Computed values

Task: estimate the r2SCAN meta-GGA result for Al6As5Sb in C222 (under an applied pressure of 1 GPa).
Answer: lowest optical phonon at the zone centre (negative if imaginary) 84.56 cm⁻¹, mean lattice thermal conductivity at 300 K 52.09 W/(m K) and mean lattice thermal conductivity at 300 K with a single isotope of each element 52.71 W/(m K)

Q: What does HSE06 hybrid DFT give for Ga2ZnLa in P4/mmm?
A: The formation energy is -0.42 eV/atom.

Task: estimate the r2SCAN+rVV10 result for Sc5YSe3S3 in Cm.
Answer: volume 19.5 Å³/atom

Task: estimate the PET-MAD-S 1.6 (machine-learned potential) result for MgSrBaB2S6 in Cm.
Answer: volume 21.9 Å³/atom